{"compound": "AlGa2Co", "space_group": "#65", "method": "r2SCAN", "G [GPa]": 71, "modulus of elasticity [GPa]": 175}